With DFT-PBEsol, we obtain for Al4AsP3 [Pm-3m] (remark: doubtful) an electronic DOS in a window of about ±0.4 eV centered on the Fermi energy of 0.356 states/eV per atom.

Calculations on Ba2Ga3Si [P-6m2] with optB88-vdW yield an electronic DOS in a window of about ±0.4 eV centered on the Fermi energy of 0.568 states/eV per atom.

Calculations on GeSiC(110) [I41md] (5.9 Å thick film) with rev-vdW-DF2 yield an electronic DOS in a window of about ±0.4 eV centered on the Fermi energy of 0.360 states/eV per atom.

With DFT-r2SCAN, we obtain for V_Sc^× (site 2 of 2) in LaYSc6 [P-6m2] (simulation box of 24 atoms) an electronic DOS in a window of about ±0.4 eV centered on the Fermi energy of 1.566 states/eV per atom.

With DFT-PBEsol, we obtain for C_N (next to 6 V) in ZrTi2V2N5 [R-3m] (1 of 20 replaced) an electronic DOS in a window of about ±0.4 eV centered on the Fermi energy of 0.535 states/eV per atom.

With DFT-PBEsol, we obtain for a neutral Ge vacancy (next to 4 Ta, 4 V and 1 Zr) in ZrTaV2Ge2 [P4mm] (24-atom cell) an electronic DOS in a window of about ±0.4 eV centered on the Fermi energy of 0.638 states/eV per atom.

With DFT-HSE06, we obtain for ZrCrGe [P31m] an electronic DOS in a window of about ±0.4 eV centered on the Fermi energy of 0.450 states/eV per atom, a spin polarization ratio near the Fermi energy of -30.40 % and a maximum spin magnetic moment on a single atom of 3.103 μ_B.

Calculations on Pd_Ag (13-fold site) in Ag4CuIn [P4/mmm] (1 of 16 replaced) with DFT-PBEsol yield an electronic DOS in a window of about ±0.4 eV centered on the Fermi energy of 0.306 states/eV per atom.

Calculations on TiTa2Nb3Ge3 [R3] with DFT-PBEsol yield an electronic DOS in a window of about ±0.4 eV centered on the Fermi energy of 0.567 states/eV per atom, an elastic tensor component C11 of 182.5 GPa, an elastic tensor component C12 of 129.5 GPa, an elastic tensor component C13 of 142.0 GPa, an elastic tensor component C33 of 240.2 GPa and an elastic tensor component C44 of 60.40 GPa.

With optB88-vdW, we obtain for V_B^× (site 2 of 4) in GaB4P4Sb [Imm2] (simulation box of 50 atoms) an electronic DOS in a window of about ±0.4 eV centered on the Fermi energy of 0.084 states/eV per atom.

With HSE03, we obtain for V_Ti^× (site 3 of 4) in HfTi7N8 [Cmmm] (simulation box of 32 atoms) an electronic DOS in a window of about ±0.4 eV centered on the Fermi energy of 0.299 states/eV per atom.

With DFT-HSE06, we obtain for V_Ir^× in NbIrNi4 [F-43m] (simulation box of 24 atoms) an electronic DOS in a window of about ±0.4 eV centered on the Fermi energy of 0.614 states/eV per atom.

Calculations on Re_Ir in IrGe4 [P3121] (1 of 6 replaced) with DFT-HSE06 yield an electronic DOS in a window of about ±0.4 eV centered on the Fermi energy of 0.239 states/eV per atom.

With DFT-HSE06, we obtain for CeMo2CSi2 [P4/mmm] an electronic DOS in a window of about ±0.4 eV centered on the Fermi energy of 0.547 states/eV per atom.

Calculations on a neutral Al-on-Ti antisite in TiAl3 [P63/mmc] (48-atom cell) with DFT (LDA) yield an electronic DOS in a window of about ±0.4 eV centered on the Fermi energy of 0.541 states/eV per atom.

Calculations on TiTa2V3C3 [P3m1] with TASK yield an electronic DOS in a window of about ±0.4 eV centered on the Fermi energy of 0.485 states/eV per atom.

Calculations on ThSi2-type YSi2 [I41/amd] with r2SCAN-L yield an electronic DOS in a window of about ±0.4 eV centered on the Fermi energy of 0.434 states/eV per atom.

Calculations on V_La^× (next to 3 Pt and 4 Zn) in La4Pt3Zn [Pmm2] (simulation box of 32 atoms) with DFT-PBEsol yield an electronic DOS in a window of about ±0.4 eV centered on the Fermi energy of 0.790 states/eV per atom.

Calculations on Zr_Ta in TaNbInC [P-6m2] (1 of 8 replaced) with DFT-PBEsol yield an electronic DOS in a window of about ±0.4 eV centered on the Fermi energy of 0.412 states/eV per atom.

With OFR2, we obtain for Sc_Ta (next to 3 Au, 1 Ta and 12 V) in Ta3V8Au [P3m1] (Sc doping level: 11.1%) an electronic DOS in a window of about ±0.4 eV centered on the Fermi energy of 1.002 states/eV per atom.

With DFT (LDA), we obtain for Ag_Pt in orthorhombic PtSi (1 of 16 replaced) an electronic DOS in a window of about ±0.4 eV centered on the Fermi energy of 0.270 states/eV per atom.

Calculations on Ge substituting for Ga in Zn2Ga [I4/mmm] (1 in 9) with HISS (remark: doubtful: the cells may differ in a second way, such as a distortion that only some of them made, so their differences needn't come from the stated change) yield an electronic DOS in a window of about ±0.4 eV centered on the Fermi energy of 0.209 states/eV per atom.

With r2SCAN+SOC, we obtain for La_Sr (next to 6 Ba and 8 Sr) in Ba3Sr4 [I4/mmm] (1 of 20 replaced) an electronic DOS in a window of about ±0.4 eV centered on the Fermi energy of 1.429 states/eV per atom.

Calculations on Al_Ge in YPdZnGe2 [I-4m2] (1 of 10 replaced) with r2SCAN+D3(BJ) yield an electronic DOS in a window of about ±0.4 eV centered on the Fermi energy of 0.214 states/eV per atom.